- CoSn2, (100) film, about 13 Å thick, with Ge for the outermost Sn: HSE06 workfunction 4.63 eV
- CrIr4, slab model of the (110) surface, thickness ≈ 8 Å, indexed as {210} in the underlying cubic cell, Au substituted for the outermost Ir: PBEsol workfunction 5.05 eV
- Sb5Se5S2 (#12), (100) face, 13.1-Å-thick slab: LDA workfunction 4.66 eV
- ScPt2In (Fm-3m), (110) surface, 6.9 Å film: BLYP workfunction 3.56 eV
- LaAuSn (#186), (11-20) face, 7.1-Å-thick slab: PBEsol workfunction 3.81 eV
- Cs2HgF6 (#225), (110) face, 9.6-Å-thick slab: HSE06 workfunction 7.85 eV
- YRu2GeSi (#107), (100) face, 6.2-Å-thick slab: PBEsol workfunction 4.43 eV
- Y3CuZn2 (#123), (101) face, 6.6-Å-thick slab: HISS workfunction 3.74 eV
- Cs2HgBr (Cmcm), (001) surface, 5.2 Å film: r2SCAN workfunction 1.71 eV
- Mg3ScNi4 (P4/mmm), (110) surface, 10.9 Å film: GAM workfunction 3.84 eV
- VIr8, slab model of the (110) surface, approximately 11 Å thick, {100} in cubic notation: LDA workfunction 5.65 eV
- K2TcCl6, (111) film, about 11 Å thick, with Ag for the outermost K: vdW-DF3-opt1 workfunction 6.20 eV